DFT (r2SCAN) run on RaNiSi in Cmce, #64 finished: magnetic moment = 0.00 μ_B/atom
DFT (r2SCAN) run on MgSeO4 in I4_1/a, #88 finished: magnetic moment = 0.00 μ_B/atom